Crystal & System & Functional & Remark & Result \\
\hline
pristine TiN (100) facet & surface Ti atom (bonded to 5 N, and to N of the adsorbate; 0.2 Å above the adsorbate-free surface's top heavy atom) beside the adsorbed product of the step SiMe3(NMe2) → SiMe3* + NMe2*, at a coverage of 0.86/nm² & RPBE ΔSCF on r2SCAN+rVV10 geometries & its lab check passed, but had no case like this; the product may have lower forms & core-level Ti 2p3/2 binding-energy shift (relative to the substrate's own line) 0.38 eV \\
adsorbate-free Si(001)-(2×1) & reaction Si3H8(g) → Si3H7* + H* (dissociative adsorption) at the two atoms of one dimer (bare Si and bare Si), 2.36 nm² supercell & transition-state theory on r2SCAN+rVV10 & this method missed its lab check on barriers; a lower path may exist & log10 of the rate of crossing the barrier in s⁻¹ (from the gas at 1 Torr, per free site, 400 °C) 3.8; log10 of the rate of crossing the barrier in s⁻¹ (from the gas at 1 Torr, per free site, 600 °C) 2.9; log10 of the rate of crossing the barrier in s⁻¹ (from the gas at 1 Torr, per free site, 800 °C) 2.4; log10 of the rate of crossing the barrier in s⁻¹ (from the gas at 1 Torr, per free site, 1000 °C) 2.1; log10 of the rate constant of crossing the barrier in s⁻¹ (from the adsorbed state, 400 °C) 10.4; log10 of the rate constant of crossing the barrier in s⁻¹ (from the adsorbed state, 600 °C) 10.7 \\